| formula | space group | system | theory | calculated VBM–CBM gap [eV] |
|---|---|---|---|---|
| CdHfF6 | R-3, #148 | under 6 GPa pressure | GW (G0W0 from PBE) | 8.84 |
| KInI3 | R-3, #148 | - | SCAN | 0.90 |
| RuNi2Al3 | P4/mmm, #123 | - | PBEsol | 0.00 |
| Hg7Se6Te | R3m, #160 | under 1.5 GPa pressure | LDA | 0.00 |
| C4Cl4S3 | P-1 | at 1.5 GPa | HSE06+D3(BJ) | 2.85 |
| TlInCl6 | C2, #5 | (001)-plane biaxial strain: -3.6% | M05 | 5.01 |
| Mg6S5Se | R3m, #160 | - | HSE06 | 3.86 |
| VSnS3Se | Ima2, #46 | (001)-plane biaxial strain: -2% | HSE06 | 0.00 |